When F on O's site in CaTa2O(P4O13)(P2O7) in C2/m (site 4i at 0.28 0 0.46) is calculated with r2SCAN with HSE06 band edges (remark: further charges may be stable; Its formation energy is below zero at every Fermi level, so either the crystal takes up this defect in bulk, or a competing phase that would limit it isn't listed), the zero-phonon line for hole capture in charge state 0 is 3.80 eV, the structural relaxation energy after a defect of charge 0 captures a hole is 1.07 eV, the mean phonon energy of the q → q + 1 hole-capture transition with q = 0 is 113 meV, the HR factor S, lower limit (h⁺ capture, charge state 0) is 9.5, the classical barrier for nonradiative hole capture in charge state 0 is 1.75 eV and the PL band maximum ħω_max for radiative capture of a VBM hole in charge state 0 is 2.74 eV.
When the oxygen self-interstitial in β-Sr2SiO4 is calculated with r2SCAN with HSE06 band edges (remark: further charges may be stable), the zero-phonon line for electron capture in charge state -1 is 3.39 eV, the structural relaxation energy after a defect of charge -1 captures an electron is 2.07 eV, the ⟨ħω⟩ (e⁻ capture, initial q = -1) is 72 meV, the Huang–Rhys factor (lower bound) for electron capture in the -1 charge state is 28.8, the classical barrier for electron capture by multiphonon emission at a center of charge -1 is 0.21 eV and the vertical emission energy for radiative electron capture by the -1 state is 1.33 eV.